{"formula": "initially bare (0001) surface of α-Al2O3 after O → 2 Cl exchange at 2.9 O sites per nm²", "case": "A = 1.37 nm² per surface cell", "xc": "r²SCAN+rVV10", "remark": "a rebuilt layer, which a real surface needn't reach; from a provisional projection", "back-bond strength as mean ICOHP before modification, Al–O bonds that stay intact at surface Al bonding to 1 added Cl [eV]": -6.14, "mean ICOHP of the intact Al–O back bonds after modification, for surface Al bonded to 1 added Cl [eV]": -5.62}